DFT results

With HSE06 with r2SCAN's spin-orbit shift, we obtain for 1L-WSTe/1L-ZrNI (remark: unreliable, as it has next to no gap) a calculated bandgap of ZrNI of 1.17 eV and a calculated bandgap of WSTe of 1.65 eV.